When the reaction [C3H3N2]* + Ru(EtCp)2 → EtCp* + [C3H3N2]Ru(EtCp)* (Ru(EtCp)2 = bis(ethylcyclopentadienyl)ruthenium) at a full inhibitor layer of imidazole (bound by imidazole → C3H3N2* + ½ H2; 3.9 per nm²), less one molecule per cell, on bare TiN(100) (1.78 nm² cell, gas at 10 Pa) is calculated with transition-state theory on rev-vdW-DF2//r2SCAN+rVV10 (remark: not checked against measurements; a lower path may exist; from a constrained structure, not a true saddle; the constraint may raise the top; the product can fall back, so it assumes a further step that takes 1 s; with estimated vibrations), the common logarithm of the net per-site reaction rate in s⁻¹ at 150 °C, competition from other reactions ignored is -15.3, the common logarithm of the net per-site reaction rate in s⁻¹ at 250 °C, competition from other reactions ignored is -13.9 and the common logarithm of the net per-site reaction rate in s⁻¹ at 350 °C, competition from other reactions ignored is -13.9.
When the reaction MoCl5 → MoCl4* + Cl* at a full inhibitor layer of (dimethylamino)trimethylsilane (bound by SiMe3(NMe2) → SiC5H14N* + ½ H2; 2.2 per nm²) on clean Ru(10-10) (0.92 nm² periodic slab, gas held at 10 Pa) is calculated with transition-state theory on rev-vdW-DF2//r2SCAN+rVV10 (remark: not checked against measurements; its electronic state is in doubt; r2SCAN+rVV10's magnetism here may be an artefact; the product can fall back, so it assumes a further step that takes 1 s; with estimated vibrations), the common logarithm of the net per-site reaction rate in s⁻¹ at 250 °C, competition from other reactions ignored is -3.8, the common logarithm of the net per-site reaction rate in s⁻¹ at 400 °C, competition from other reactions ignored is -2.9 and the common logarithm of the net per-site reaction rate in s⁻¹ at 550 °C, competition from other reactions ignored is -2.3.
We ran transition-state theory on ωB97M-V//r2SCAN+rVV10 on the reaction O-H* + RuCp2 → O-Ru(C5H5)* + CpH (RuCp2 = bis(cyclopentadienyl)ruthenium) on alpha-cristobalite SiO2(101) with 4.9 surface hydroxyls per nm² present as single silanols (1.63 nm² periodic slab, gas held at 10 Pa) (remark: r2SCAN+rVV10 missed its lab check on sticking probabilities; the product can fall back, so it assumes a further step that takes 1 s) and found that its common logarithm of the net per-site reaction rate in s⁻¹ at 150 °C, competition from other reactions ignored is -21.1, its common logarithm of the net per-site reaction rate in s⁻¹ at 250 °C, competition from other reactions ignored is -16.1, its common logarithm of the net per-site reaction rate in s⁻¹ at 350 °C, competition from other reactions ignored is -12.7 and its common logarithm of the net per-site reaction rate in s⁻¹ at 450 °C, competition from other reactions ignored is -10.3.
We ran transition-state theory on ωB97M-V//r2SCAN+rVV10 on the reaction Hf(NMe2)4 → HfC8H24N4(H)* (in which the surface's O-H bond parts, with what it took from the surface in brackets; Hf(NMe2)4 = tetrakis(dimethylamido)hafnium) at a full inhibitor layer of (3-aminopropyl)triethoxysilane (bound by APTES + H* → SiC7H18NO2* + C2H6O; 1.7 per nm²), less one molecule per cell, on amorphous HfO2 film surface with an areal OH density of 6.7/nm² (1.19 nm² periodic slab, gas held at 10 Pa) (remark: not checked against measurements; from a constrained structure, not a true saddle; one patch of a glass that a learned potential made; the product can fall back, so it assumes a further step that takes 1 s; the reference layer relaxed to a lower form; with estimated vibrations) and found that its common logarithm of the net per-site reaction rate in s⁻¹ at 150 °C, competition from other reactions ignored is 4.1, its common logarithm of the net per-site reaction rate in s⁻¹ at 250 °C, competition from other reactions ignored is 1.1 and its common logarithm of the net per-site reaction rate in s⁻¹ at 350 °C, competition from other reactions ignored is -2.4.
We ran transition-state theory on HSE06-D3(BJ)//r2SCAN+rVV10 on the reaction N-H* + Hf(NMe2)4 → N-Hf(NMe2)3* + HNMe2 (Hf(NMe2)4 = tetrakis(dimethylamido)hafnium) at a full inhibitor layer of pinacolborane (bound by HBpin + H* → BC6H12O2* + H2; 1.7 per nm²) on amorphous Si3N4 with surface densities of 4.3 NH2 and 4.3 NH per nm² (1.16 nm² periodic slab, gas held at 10 Pa) (remark: not checked against measurements; its edge-sharing tetrahedra may be unusually reactive; one patch of a glass that a learned potential made; the slab has a lower form; with estimated vibrations) and found that its common logarithm of the net per-site reaction rate in s⁻¹ at 150 °C, competition from other reactions ignored is -16.1, its common logarithm of the net per-site reaction rate in s⁻¹ at 250 °C, competition from other reactions ignored is -14.6 and its common logarithm of the net per-site reaction rate in s⁻¹ at 350 °C, competition from other reactions ignored is -13.6.
We ran transition-state theory on r2SCAN+rVV10 on the reaction AlEt3 → C6H14Al* + H* (by C-H scission; AlEt3 = triethylaluminium) at a full inhibitor layer of aniline (bound by aniline → C6H6N* + ½ H2; 2.7 per nm²) on bare W(110) (1.48 nm² cell, gas at 10 Pa) (remark: not checked against measurements; an unconfirmed saddle; assumes that the H is carried off; the inhibitors move aside, over an unknown barrier; with estimated vibrations) and found that its common logarithm of the net per-site reaction rate in s⁻¹ at 150 °C, competition from other reactions ignored is -6.4, its common logarithm of the net per-site reaction rate in s⁻¹ at 250 °C, competition from other reactions ignored is -4.8 and its common logarithm of the net per-site reaction rate in s⁻¹ at 350 °C, competition from other reactions ignored is -4.5.
When the reaction MoCl5 → MoCl4* + Cl* at a full inhibitor layer of butylphosphonic acid (bound by BuPO3H2 + OH* → PC4H10O3* + H2O; 3.4 per nm²) on amorphous MoO3 with 4.1 OH per nm² (a model of molybdenum's native oxide) (1.46 nm² cell, gas at 10 Pa) is calculated with transition-state theory on optB88-vdW//r2SCAN+rVV10 (remark: not checked against measurements; a lower path may exist; a product has no bond to the surface, and might desorb; a structure isn't fully relaxed; a surface atom is drawn up, over an unknown barrier; from a constrained structure, not a true saddle; may be too low, as electrons probably enter the slab's coarsely sampled conduction band; one patch of a glass that a learned potential made; the product can fall back, so it assumes a further step that takes 1 s; with estimated vibrations), the common logarithm of the net per-site reaction rate in s⁻¹ at 250 °C, competition from other reactions ignored is 2.3, the common logarithm of the net per-site reaction rate in s⁻¹ at 400 °C, competition from other reactions ignored is -1.2 and the common logarithm of the net per-site reaction rate in s⁻¹ at 550 °C, competition from other reactions ignored is -3.5.
When the reaction C2H5* → C2H4 + H* at a full inhibitor layer of iodoethane (bound by EtI → C2H5* + I*; 2.6 per nm²) on clean Mo(110) (1.54 nm² of surface per supercell) is calculated with transition-state theory on optB88-vdW//r2SCAN+rVV10 (remark: r2SCAN+rVV10 missed its lab check on layers' densities and losses; the loss may only thin the layer), the common logarithm of the net per-site reaction rate in s⁻¹ at 150 °C, competition from other reactions ignored is 5.8, the common logarithm of the net per-site reaction rate in s⁻¹ at 250 °C, competition from other reactions ignored is 7.9, the common logarithm of the net per-site reaction rate in s⁻¹ at 350 °C, competition from other reactions ignored is 9.3 and the common logarithm of the net per-site reaction rate in s⁻¹ at 450 °C, competition from other reactions ignored is 10.3.
When the reaction Ru(EtCp)2 → Ru(EtCp)* + EtCp* (Ru(EtCp)2 = bis(ethylcyclopentadienyl)ruthenium) at a full inhibitor layer of 1,3-diisopropylimidazol-2-ylidene (bound by IiPr → IiPr*; 1.3 per nm²), less one molecule per cell, on clean Cu(111) (1.48 nm² periodic slab, gas held at 10 Pa) is calculated with transition-state theory on optB88-vdW//r2SCAN+rVV10 (remark: not checked against measurements; with estimated vibrations), the common logarithm of the net per-site reaction rate in s⁻¹ at 150 °C, competition from other reactions ignored is -11.6, the common logarithm of the net per-site reaction rate in s⁻¹ at 250 °C, competition from other reactions ignored is -8.8 and the common logarithm of the net per-site reaction rate in s⁻¹ at 350 °C, competition from other reactions ignored is -8.8.
When the reaction O-H* + MoCl5 → O-MoCl4* + HCl at a full inhibitor layer of FC6H4NH2 (bound by FC6H4NH2 + OH* → C6H5NF* + H2O; 3.6 per nm²) on amorphous Al2O3 film surface with an areal OH density of 7.2/nm² (1.11 nm² periodic slab, gas held at 10 Pa) is calculated with transition-state theory on rev-vdW-DF2//r2SCAN+rVV10 (remark: not checked against measurements; from a constrained structure, not a true saddle; one patch of a glass that a learned potential made; the adsorbed precursor is ionized, so this holds only at about one per cell; the slab has a lower form; with estimated vibrations), the common logarithm of the net per-site reaction rate in s⁻¹ at 250 °C, competition from other reactions ignored is -12.0, the common logarithm of the net per-site reaction rate in s⁻¹ at 400 °C, competition from other reactions ignored is -9.9 and the common logarithm of the net per-site reaction rate in s⁻¹ at 550 °C, competition from other reactions ignored is -8.5.
We ran transition-state theory on rev-vdW-DF2//r2SCAN+rVV10 on the reaction Ge-H* + SiCl4 → Ge-SiCl3* + HCl on Ge(100)-(2×1) with H-Ge-Ge-H surface dimers (one H per dimer atom) (1.28 nm² periodic slab, gas held at 10 Pa) (remark: this method missed its lab check on sticking probabilities; with estimated vibrations) and found that its common logarithm of the net per-site reaction rate in s⁻¹ at 150 °C, competition from other reactions ignored is -15.4, its common logarithm of the net per-site reaction rate in s⁻¹ at 250 °C, competition from other reactions ignored is -12.4, its common logarithm of the net per-site reaction rate in s⁻¹ at 350 °C, competition from other reactions ignored is -10.3 and its common logarithm of the net per-site reaction rate in s⁻¹ at 450 °C, competition from other reactions ignored is -8.8.